Computed values

Within r2SCAN, Ag3Mg2PtO6 in C2/m (at 300 K) (remark: metallic, and in good metals electrons carry most of the heat; the lattice part leaves out scattering by electrons, so may be too high) is found to have a κ$_{ph}$ of 16 W/m·K, a lattice contribution to thermal conductivity in the isotopically pure limit of 16 W/m·K, a lattice contribution to the thermal conductivity with 100 nm grains of 8.2 W/m·K, a phonon thermal diffusivity of 6.1 mm²/s, a ρc_v of 2.58 MJ/(m³ K) and a heat-capacity-weighted mean anharmonic linewidth relative to frequency (%) of 0.91.
Within HSE06, Cu2MgF6 in Pnnm is found to have a high-frequency dielectric constant of 2.21, a refractive index (RI) of 1.49, a birefringence δ of 0.062, a sub-bandgap reflectance of 0.038 and an α$_e$ of 7.33 Å³ per formula unit.
Within HSE06 with spin–orbit coupling, p-type transport in CaZnAsO$_4$F in C2/c, monoclinic is found to have a maximum S²σ/τ at room temperature of 16 ×10¹⁰ W/(m K² s), a maximum S²σ/τ at 600 K of 28 ×10¹⁰ W/(m K² s) and a maximum S²σ/τ at 900 K of 31 ×10¹⁰ W/(m K² s).
Within r2SCAN, the magnesium manganese nitride MgMnN$_2$ in R-3m, rhombohedral is found to have a total magnetic moment per atom of 0.00 Bohr magnetons per atom.